Computed values

ωB97M-V/SMD//B3LYP-D4 run on Si-Si bond breaking in Si(OH)F-Si by H2O with H3PO4 assistance, edge site, ten-atom Si cage with H termination, (100)-face cluster model, aqueous, 1 M etchant, 3 more waters treated explicitly, associative channel (remark: this method missed its lab check; the change with temperature is unreliable) finished: ΔG‡ at 80 °C (maximum rise in G from the reactants or any prior minimum) = 95.3 kJ mol⁻¹, log10 of the Eyring rate constant per bond (s⁻¹) at 80 °C and 1 M etchant = -1.2, ΔG‡ at 160 °C (maximum rise in G from the reactants or any prior minimum) = 113.7 kJ mol⁻¹, log10 of the Eyring rate constant per bond (s⁻¹) at 160 °C and 1 M etchant = -0.8